Simulation summary

Task: estimate the hybrid DFT (HSE06) result for Tl₂Cr₂TeSe₆ (C2/m).
Answer: calculated least direct gap 0.91 eV

Task: estimate the r2SCAN+U shifted to the HSE06 gap result for SrV(BO₃)₂ (P-1).
Answer: refractive index at 589 nm (at 40° from c) 1.81, refractive index at 589 nm (at 50° from c) 1.95 and refractive index at 589 nm (at 31° from b) 2.07